Calculated properties

Formula; Symmetry; Case; Method; Result; lab value
magnesia; No. 216; with the lattice vectors of ZnO; DFT-PBEsol; "average distance from each atom to its closest neighbor 1.974 Å; mean distance d_avg of the 4 nearest atoms from the Mg site 1.974 Å"; -
InGaO₃; No. 148; -4.5% axial strain along [11-20] at fixed cross-section; DFT-PBE; theoretical energy gap 1.8 eV; unstrained InGaO3 (β-Ga2O3 type, C2/m): band gap 3.3 eV (approximate)